| crystal | system | theory | remark | result |
|---|---|---|---|---|
| single Re atom on free-standing ML 1H-MoSe<sub>2</sub> with one empty Se column | at the saddle point for penetration through the sheet | r2SCAN+rVV10 | - | distance from the sheet's mid-plane 0.11 Å; Bader charge of Re -0.25 e; Hirshfeld moment of Re 0.40 μB; net spin moment 1 μB; shortest Re-Mo distance 2.24 Å; shortest Re-Se distance 2.84 Å |
| Y adatom on free-standing 1L 1H-MoTe<sub>2</sub> with one V_Mo point defect | as adsorbed | r2SCAN+rVV10 | this method missed its lab check | distance from the sheet's mid-plane 3.32 Å |
| one Nb atom on free-standing monolayer 1H-WS2 with a vacancy of one W and all its six S neighbours | at the transition state for passing through | r2SCAN+rVV10 | - | distance from the sheet's mid-plane 0.43 Å; Bader charge of Nb 0.87 e; Hirshfeld moment of Nb 0.25 μB; net spin moment 1 μB; shortest Nb-W distance 2.93 Å; deformation energy of the sheet 0.78 eV |
| single S atom on a pristine freestanding 1H-MoS<sub>2</sub> monolayer | at the transition state for permeation | r2SCAN+rVV10 | bonds of the sheet break open; the guest pulls one of the sheet's atoms from its place; changing places with one of the sheet's atoms may be far easier | distance from the sheet's mid-plane 0.00 Å; Bader charge of S -0.46 e; magnetic moment in the PAW sphere of S 0.00 μB; shortest distance from the guest S to the sheet's S 2.22 Å; shortest distance from the guest S to the sheet's Mo 2.23 Å; largest displacement of an atom of the sheet 0.75 Å |
| one Hf atom on free-standing monolayer 1H-MoS2 with O in place of both S atoms of one column | at the transition state for passing through | r2SCAN+rVV10 | - | distance from the sheet's mid-plane 0.62 Å; Bader charge of Hf 2.02 e; Hirshfeld moment of Hf 0.00 μB; net spin moment 0.0 μB; shortest Hf-O distance 1.95 Å; shortest Hf-Mo distance 2.56 Å |
| one Nb atom on free-standing monolayer 1H-WSe2 with a vacancy of one W and all its six Se neighbours | where it lands | r2SCAN+rVV10 | this method missed its lab check | distance from the sheet's mid-plane 0.56 Å |
| one Zn atom on free-standing monolayer 1H-WSe2 with a vacancy of one W and all its six Se neighbours | where it lands | r2SCAN+rVV10 | this method missed its lab check | distance from the sheet's mid-plane 0.00 Å |
| single S atom on a pristine freestanding 1H-WSe<sub>2</sub> monolayer | at a site where it displaces an atom of the sheet | r2SCAN+rVV10 | bonds of the sheet break open | distance from the sheet's mid-plane 1.44 Å; lateral distance from the defect's centre 1.91 Å; shortest distance from the guest S to the sheet's Se 2.12 Å; shortest distance from the guest S to the sheet's W 2.41 Å |
| single B atom on a pristine freestanding 1H-WS<sub>2</sub> monolayer | at the transition state for permeation | r2SCAN+rVV10 | bonds of the sheet break open | distance from the sheet's mid-plane 0.75 Å; Bader charge of B 0.49 e; magnetic moment in the PAW sphere of B 0.00 μB; shortest distance from the guest B to the sheet's S 1.84 Å; shortest distance from the guest B to the sheet's W 2.05 Å; largest displacement of an atom of the sheet 0.45 Å |